DFT results

Calculations on In5N4As (Imm2) with PBEsol (remark: without LO-TO splitting) yield a highest zone-center phonon frequency of 538 cm⁻¹.

With PET-OMat-S (machine-learned potential), we obtain for Sc3Ru3BP2 (P-62m) (remark: without LO-TO splitting) a highest zone-center phonon frequency of 465 cm⁻¹.

With r²SCAN, we obtain for La2Cu (P-3m1) (remark: without LO-TO splitting) a highest zone-center phonon frequency of 132 cm⁻¹.

Calculations on InGa3Te2Se2 (R3m) (ε_biax = +0.5% in the (0001) plane) with rVV10 (remark: without LO-TO splitting) yield a highest zone-center phonon frequency of 263 cm⁻¹.